tetragonal O3W in P4/nmm by rSCAN => theoretical bandgap 0.57 eV [experiment: O3W (phase not stated): band gap 2.7 eV (indirect, approximate)]
HfSSe3Zr in P3m1 by LDA (remark: doubtful: the gap is so narrow that the bands may be crossed or inverted) => theoretical bandgap 0.14 eV
CdTe2Zn in Pmm2, +0.5% equibiaxial strain in (001) by PBE0@PBE => theoretical bandgap 2.20 eV
InPS2Te2 in C2, -3% (001) biaxial strain, out-of-plane dimension fixed by HSE06@PBE (remark: doubtful: the step to a band edge, which was taken from another method's bands, may not hold here) => theoretical bandgap 0.75 eV
CuP2SbSe6 in P-31c by PBE0 => theoretical bandgap 2.15 eV
4H-ZnS in P63mc, started as P63mc by TPSS => theoretical bandgap 2.24 eV [experiment: band gap 3.85 eV (4H)]
Li6S2HI in C2, -1.5% biaxial strain in the (001) plane by HSE06@PBE => theoretical bandgap 4.00 eV
SSe3Sn6Te2 in P3m1 by PBE => theoretical bandgap 0.00 eV
Ge2Ni3Zn3 in Pmm2, strained +3.38% in shear between [001] and [010] by r2SCAN => theoretical bandgap 0.00 eV
Mg5Se2Te3 in C2/m by PBE0 => theoretical bandgap 2.16 eV
Al4GaInN6 in Cm, -2.25% [010] uniaxial strain by PBEsol => theoretical bandgap 2.25 eV
In2Mn2N3Cl3 in P-6m2, on the lattice of Y2Mn2N3Cl3 by HSE06 => theoretical bandgap 0.00 eV